DFT results

[HSE06 + transition-state theory with r2SCAN prefactors] hydrogen interstitial defect in a-In-Ga-O, In/Ga = 1/2, S8 (180-atom structural model) (remark: a learned potential made the glass; the activation energy is too high, to judge by measurements): log10 of the diffusion pre-exponential factor D_0 in cm²/s, charge state +1, 100 to 400 °C = -0.9